Simulation summary

H2Cd2O3, neutral hydrogen vacancy (V_H) in a sheet, periodic cell with 28 atoms; HISS (remark: doubtful); electron affinity 3.18 eV
ordered Hf0.4Zr0.6S1.4Se0.6, titanium substitutional on hafnium (Ti_Hf) (next to 2 S and 4 Se) in a sheet, 1 of 4 replaced; HSE12s; electron affinity 5.12 eV
CuSbTe in Pnma, (100) surface, 12.8 Å film; DFT (LDA); electron affinity 4.22 eV
Rb2AuCl(10-10) surface in R-3m, 6.8-Å-thick slab; DFT-r2SCAN; electron affinity 2.87 eV
PbSnTe2, (11-20) film, about 9 Å thick ({110} on the underlying cubic axes), with S for the outermost Te; HISS; electron affinity 3.52 eV
CaTiF6(100) surface in C2/m, 12.3-Å-thick slab; DFT-PBEsol; electron affinity 4.62 eV
Tl2Cu2SnSe4(110) surface in Fmm2, 4.0-Å-thick slab; DFT-HSE06; electron affinity 4.01 eV
LaCuO3 in Pbcm, (100) surface, 8.0 Å film; DFT-HSE06; electron affinity 3.69 eV
GaSiO3 in P-31m, (10-11) surface, 10.1 Å film; DFT-HSE06; electron affinity 3.08 eV
CaMgP2Se6 in R3, 2D sheet, N = 2 layers; r2SCAN+D3(BJ); electron affinity 4.00 eV
Cs5AuAs2 in R-3m, (11-20) surface, 9.2 Å film; HSE12; electron affinity 1.66 eV
CaGeSeO6(11-20) surface in P312, 7.3-Å-thick slab; rVV10; electron affinity 5.01 eV
Ta3TeI7 in P6_3mc, 2D sheet, N = 2 layers; MGGAC (remark: doubtful); electron affinity 5.49 eV
ordered In0.25Al0.75P0.5Sb0.5(11-20) surface in R3m, 6.3-Å-thick slab; N12-SX; electron affinity 4.64 eV
SrCa5S6 in C2/m, (010) surface, 12.1 Å film; r2SCAN+D3(BJ)-ATM; electron affinity 2.27 eV
Ba2Zn2O2SeTe(11-20) surface in P3m1, 10.5-Å-thick slab; DFT-HSE06; electron affinity 1.80 eV
ZnB2C8N8, neutral carbon-on-nitrogen antisite defect (C_N) (site 2 of 2) in a sheet, periodic cell with 19 atoms; GAM (remark: doubtful); electron affinity 8.93 eV
VAlO3(100) surface in P2_1/m, 19.6-Å-thick slab; vdW-DF2 (remark: not the ground state); electron affinity 4.72 eV
LaTaN2O(010) surface in P2_1/m, 7.8-Å-thick slab; TM; electron affinity 1.97 eV
HCoOCl in P63mc, (11-20) surface, 8.2 Å film; HISS; electron affinity 2.76 eV
ordered In0.75Al0.25As(11-20) surface in P3m1, 10.5-Å-thick slab; HISS; electron affinity 3.77 eV
Hf2PtS3Se3 in Cm, 2D sheet, 1L; MS1; electron affinity 4.66 eV
fergusonite LuNbO4(110) surface, 14.0-Å-thick slab; DFT-HSE06; electron affinity 1.33 eV
SrLa2S2F4(100) surface in I4/mmm, 4.0-Å-thick slab; r2SCAN+SOC; electron affinity 1.97 eV
Na3Sr3Sb2Bi(10-10) surface in P-62m, 21.3-Å-thick slab; HSEsol+SOC; electron affinity 2.22 eV
Ba2CuP2O8, (001) surface slab, roughly 13 angstroms thick; DFT-HSE06 (remark: not the ground state); electron affinity 3.04 eV
LiPoO2Br(001) surface in P2_1/m, 21.5-Å-thick slab; DFT-PBEsol; electron affinity 4.05 eV
Sn3TeSe8 in R-3m, sheet, 1 layer; HSE06+D3(BJ) (remark: doubtful: this k-mesh is coarse for a metal); electron affinity 5.03 eV
Pb5Sn2Se7(001) surface in C2/m, 9.5-Å-thick slab; DFT-PBEsol; electron affinity 4.11 eV
TiVO4(110) surface in Pmma, 5.3-Å-thick slab; DFT-HSE06 (remark: doubtful); electron affinity 4.57 eV
MgIn2Po4(101) surface in I-42m, 5.7-Å-thick slab; DFT (LDA); electron affinity 4.37 eV
HfSnSSe3, neutral Se vacancy (site 3 of 3) in a sheet, 24-atom cell; DFT-HSE06 (remark: doubtful); electron affinity 5.02 eV